Computed values

r²SCAN gives Hf6In3C4 (space group P-6m2) a shear modulus G of 91 GPa and an elastic modulus (E) of 226 GPa.